Simulation summary

r2SCAN+D3(BJ) gives cubic ordered Rb0.5K0.5ZnF3 (Fm-3m) a formation energy of -2.84 eV atom⁻¹. DFT-PBE gives monoclinic ordered Ge1.5Si1.5N4 (Cc) a formation energy of -0.52 eV atom⁻¹. TPSS gives tetragonal Ba2Ti2S5O (I4/mmm) (remark: doubtful: it includes the strain energy of another functional's geometry) a formation energy of -1.93 eV atom⁻¹. DFT-PBE gives trigonal YAl2N3 (P-3m1) a formation energy of -1.13 eV atom⁻¹. DFT-PBEsol predicts that rhombohedral nickel(II) selenide (NiSe) (R3m) has a formation energy of -0.33 eV atom⁻¹. Experiment gives NiSe (phase not stated) a formation enthalpy of -74.9 kJ/mol, or -0.388 eV/atom (298 K). DFT-PBE predicts that orthorhombic TaNb2CN2 (Immm) (remark: doubtful: it includes the strain energy of another functional's geometry) has a formation energy of -0.92 eV atom⁻¹. PET-MAD-S 1.6 (machine-learned potential) predicts that Cu3Sn (P63/mmc) has a formation energy of 0.03 eV atom⁻¹. In experiments on Cu3Sn (phase not stated), the formation enthalpy is -8 kcal/mol. LAK gives rhombohedral ScInGaAlO6 (R3) (remark: doubtful: it includes the strain energy of another functional's geometry) a formation energy of -2.77 eV atom⁻¹. DFT (LDA) predicts that monoclinic AlGa2Nb3N8 (Pm) (remark: doubtful: it includes the strain energy of another functional's geometry) has a formation energy of -0.95 eV atom⁻¹. DFT-PBEsol predicts that DyPtBi (F-43m) has a formation energy of -0.97 eV atom⁻¹. SCAN predicts that WVO4 (Pmn21) (remark: doubtful: it includes the strain energy of another functional's geometry) has a formation energy of -2.40 eV atom⁻¹. SevenNet-l3i5 (machine-learned potential) predicts that LuAlB4 (Cmmm) has a formation energy of -0.51 eV atom⁻¹. PBE+D3(BJ) predicts that Hf3ZrTeS4Se3 (Cm) has a formation energy of -1.44 eV atom⁻¹. PET-OMat-S (machine-learned potential) predicts that orthorhombic ordered InBr0.5I0.5 (Amm2) has a formation energy of -0.68 eV atom⁻¹. r2SCAN+D3(BJ) gives trigonal CaSbAsO6 (P312) a formation energy of -2.09 eV atom⁻¹. r2SCAN+rVV10 predicts that a sheet of hexagonal MoPI (P63mc) (1 layer) has a formation energy of 0.08 eV atom⁻¹.